formula & space group & case & functional & remark & result \\
\hline
gas-phase reaction Ru(iPr-amd)2(CO)2 + NH3 → Ru(NH2)(iPr-amd)(CO)2 + HiPr-amd & - & iPr-amd: N,N'-diisopropylacetamidinato & transition-state theory on r2SCAN-D4//PBE0-D3(BJ) & not checked against measurements; the saddle lies below the separated products; the barrier from the reactants' complex may be much higher & base-10 logarithm of the per-molecule reaction rate in s⁻¹ at 200 °C and p(co-reactant) = 100 Pa -2.8; base-10 logarithm of the per-molecule reaction rate in s⁻¹ at 300 °C and p(co-reactant) = 100 Pa -0.4; base-10 logarithm of the per-molecule reaction rate in s⁻¹ at 400 °C and p(co-reactant) = 100 Pa 0.8 \\
decomposition of surface-bound MoO2Br2 to surface-bound MoOBr2 and O on Mo(110) with 5.3 coadsorbed Br atoms per nm² & - & A = 1.12 nm² & rev-vdW-DF2 & this method missed its lab check on clean surfaces' barriers; the layer rearranges into a higher form than its reference, and a lower one may exist; the saddle has no imaginary mode on a rigid slab & Ea from the adsorbed reactant 0.16 eV \\
the gas-phase dissociative electron attachment e⁻ + GaF3(SMe2) → GaF2(SMe2) + F⁻ & - & - & PBE0-D3(BJ)//ωB97X-D3(BJ) & not checked against measurements & reaction threshold energy from thermochemistry at 0 K 2.13 eV \\
gas-phase reaction SiO → O + Si & - & - & r2SCAN+rVV10//PBE0-D3(BJ) & not checked against measurements & ΔrH(298 K) 785.8 kJ/mol \\
interstitial H in amorphous In-Ga-Zn oxide (In:Ga:Zn = 1:1:2) & - & 162-atom sample no. 7 & HSE06 (relaxed in HSE06) + transition-state theory with r2SCAN prefactors & a learned potential made the glass; the activation energy is too high, to judge by measurements; corrected for the glass's own relaxation & log10(D [cm²/s]) (q = +1, T = 100 °C) -18.4; log10(D [cm²/s]) (q = +1, T = 200 °C) -14.7; log10(D [cm²/s]) (q = +1, T = 300 °C) -12.3; log10(D [cm²/s]) (q = +1, T = 400 °C) -10.6 \\
gaseous Ru(MeCp)2⁺ & - & doublet, cation of: bis(methylcyclopentadienyl)ruthenium & ωB97X-D3(BJ) & - & Hirshfeld charge on Ru 0.49 e; Hirshfeld charge on each methylcyclopentadienyl ligand 0.26 e; Hirshfeld spin population ρ_spin(Ru) 0.91; Hirshfeld spin population on each methylcyclopentadienyl ligand 0.04 \\
dissociative electron attachment to gas-phase AlH(NH2)2 forming NH2⁻ and AlH(NH2) & - & - & ωB97M-V//ωB97X-D3(BJ) & not checked against measurements & reaction threshold energy from thermochemistry at 0 K 4.02 eV \\
clean (0001) facet of Ru & - & reaction [C4H9S]* + RuCp2 → C5H5* + [C4H9S]Ru(C5H5) (RuCp2 = bis(cyclopentadienyl)ruthenium) at a full inhibitor layer of butanethiol (bound by BuSH → C4H9S* + ½ H2; 5.7 per nm²), supercell area 1.57 nm², p_gas = 10 Pa & transition-state theory on optB88-vdW//r2SCAN+rVV10 & not checked against measurements; a higher saddle may lie on the way; an inhibitor lifts off the surface, over an unknown barrier; from a constrained structure, not a true saddle; includes a rearrangement of the surface; the top may be a constrained point on the way into the layer; with estimated vibrations & Arrhenius Ea of the reaction from the adsorbed state at 250 °C 4.27 eV; lg(k/s⁻¹) for the reaction starting from the adsorbed state, 250 °C -29.0; log10 of the reaction probability at 250 °C -39.1 \\
gaseous MoO2(NMe2)⁺ & - & singlet, cation of: (dimethylamido)dioxomolybdenum & ωB97X-D3(BJ) & - & vibrational zero-point energy 2.441 eV \\
SiO2 in the amorphous state & - & reaction Si-O + HF → Si-F + H-O of one molecule with one Si-O bond, one scissile bond of 1.63 Å selected for a low-lying transition state, with 4 O around the target Si and 2 Si around the leaving O, whose other bond is at 125° to it & r2SCAN+rVV10 & this method missed its lab check on reaction energies; a learned potential made the glass & ΔG of reaction at 25 °C, 1 bar per gas -0.35 eV; ΔG of reaction at 400 °C, 1 bar per gas 0.19 eV; ΔG of reaction at 900 °C, 1 bar per gas 0.88 eV \\
InGaZnO4 in a low-density amorphous state at 5.24 g/cm³ & - & In atom (bonded to 5 O; 3.56 Å from the defect) at an O vacancy holding one H (charge -1; as H on metal; the missing O was bonded to 2 In and 1 Zn; nearest metals In at 1.6 Å, In at 1.8 Å, Zn at 2.2 Å, Zn at 2.6 Å and In at 3.4 Å) & r2SCAN meta-GGA & not checked against measurements; a learned potential made the glass; metals trap two of the electrons, and in HSE06 such forms are almost never as stable as charge +1; without the cell's charged background, about 0.2 eV higher per unit of positive charge; with the core hole its sign may differ & In 1s binding energy shift without final-state effects, relative to the In average in the defect-free film 0.19 eV; initial-state In 1s core-level binding energy shift relative to the same atom in the defect-free structure -0.07 eV \\
hexagonal La2O3 & P-3m1 & Ga on La's site next to a vacancy of La, in the lowest form on its migration path & r2SCAN meta-GGA & a rival form or path lies close; an unsure charge correction; not checked against measurements & relaxation volume in charge state -3 with the Fermi level at the valence band maximum -1.8 Å^3; relaxation volume in charge state -3 with the Fermi level at the conduction band minimum -2.7 Å^3 \\